At the PET-OMat-S (machine-learned potential) level, Pd2Cd [P63/mmc] shows a lowest optical phonon at the zone centre (negative if imaginary) of -46.82 cm⁻¹.

At the SevenNet-l3i5 (machine-learned potential) level, CuZrF6 [I4/m] shows a lowest optical phonon at the zone centre (negative if imaginary) of -31.75 cm⁻¹.

At the PBEsol level, CuPtZr3Hf3 [R3] shows a lowest optical phonon at the zone centre (negative if imaginary) of 74.93 cm⁻¹.

At the PBEsol level, Zn2BaSi [Pmmn] shows a lowest optical phonon at the zone centre (negative if imaginary) of 70.72 cm⁻¹.

At the PBEsol level, Al2TlZr [P4/mmm] shows a lowest optical phonon at the zone centre (negative if imaginary) of 95.78 cm⁻¹.

According to PET-OMAD-S (machine-learned potential), SnAg2Cu3 [Amm2] has a lowest optical phonon at the zone centre (negative if imaginary) of 88.52 cm⁻¹.

According to MACE-MPA-0 (machine-learned potential), Au3MnTi4 [P4/mmm] has a lowest optical phonon at the zone centre (negative if imaginary) of 37.97 cm⁻¹.

At the PBEsol level, ordered Cd0.2Hg0.4Zn0.4Se [R3m] shows a lowest optical phonon at the zone centre (negative if imaginary) of 18.85 cm⁻¹.

At the MACE-MPA-0 (machine-learned potential) level, Zn7S2Te5 [R3m] shows a lowest optical phonon at the zone centre (negative if imaginary) of 23.51 cm⁻¹.

According to optPBE-vdW, ZnAlNSe [R3m] has a lowest optical phonon at the zone centre (negative if imaginary) of 97.40 cm⁻¹.

At the PET-MAD-S 1.6 (machine-learned potential) level, ScKS2 [C2] shows a lowest optical phonon at the zone centre (negative if imaginary) of 36.41 cm⁻¹.

According to PET-OMat-S (machine-learned potential), Ni5U [F-43m] (+4.5% (111) biaxial strain, out-of-plane dimension fixed) has a lowest optical phonon at the zone centre (negative if imaginary) of 59.42 cm⁻¹.

At the PBEsol level, chalcopyrite InLiTe2 shows a lowest optical phonon at the zone centre (negative if imaginary) of 38.30 cm⁻¹, a mean electronic relative permittivity of 7.343 and a long-wavelength refractive index (mean over directions) of 2.710.

According to EAM (force field), CuAuPtFe [I-4m2] has a lowest optical phonon at the zone centre (negative if imaginary) of 91.17 cm⁻¹.

According to PET-MAD-S 1.6 (machine-learned potential), SrMg2InGe [I4mm] has a lowest optical phonon at the zone centre (negative if imaginary) of 46.24 cm⁻¹.

At the SevenNet-l3i5 (machine-learned potential) level, Pb3ZnS3Se [R3m] shows a lowest optical phonon at the zone centre (negative if imaginary) of -27.86 cm⁻¹.